Calculated properties

compound & space group & case & functional & result \\
\hline
Hf4InAl & Cmmm & - & r2SCAN meta-GGA & DOS within ~0.2 eV of EF 0.371 states/eV per atom \\
Hf2Ti2Al3 & P6/mmm & - & HSE06 hybrid DFT & DOS within ~0.2 eV of EF 0.300 states/eV per atom \\
NaAuTe2 & C2/m & +2% biaxial strain in the (001) plane, other dimensions held & r2SCAN meta-GGA & DOS within ~0.2 eV of EF 0.166 states/eV per atom; Fermi-surface average of vF 8.325 10⁵ m/s; E(ε) − E(0) 5.688 meV atom⁻¹; half-trace of the in-plane stress tensor (compression negative) 1.389 GPa \\
Nb2V3Fe & R-3m & -1.6% biaxial strain in the (0001) plane & SCAN+rVV10 & DOS within ~0.2 eV of EF 0.879 states/eV per atom \\
La2TiZnSb2O2 & P-4m2, #115 & - & vdW-DF-cx & DOS within ~0.2 eV of EF 0.611 states/eV per atom \\
Mg4LaAl3 & P4/mmm, #123 & -3% (100) biaxial strain, out-of-plane dimension fixed & DFT-LDA & DOS within ~0.2 eV of EF 0.340 states/eV per atom \\
H2Hg2O3 & P-3m1 & - & r2SCAN+D3(BJ) & DOS within ~0.2 eV of EF 0.213 states/eV per atom \\
HfCuIr2Co2Al2 & P-4m2, #115 & - & r2SCAN meta-GGA & DOS within ~0.2 eV of EF 0.333 states/eV per atom \\